[DFT-HSE06] In2Ti2O7 (indium titanium oxide) in C2/m, No. 12, V_In center: transition level above valence band (+2/+1) = 1.12 eV, transition level below conduction band (+2/+1) = 3.74 eV, transition level above valence band (+1/0) = 1.80 eV, transition level below conduction band (+1/0) = 3.07 eV